DFT results

Cs2GeF6 [P-3m1] | HSE06 hybrid DFT | calculated band gap: 8.69 eV